First-principles data

Compound & Case & Theory & V/N$_{cation}$ [Å3] \\
\hline
non-polar orthorhombic (Pbcn) HfO2 with Si on 6.25% of the cation sites, with the dopants filling adjacent cation planes in turn, normal to the polar phase's c axis & Hf$_{30}$Si$_2$O$_{64}$ supercell, cell shape and volume relaxed to zero stress & r2SCAN+rVV10 & 35.41 \\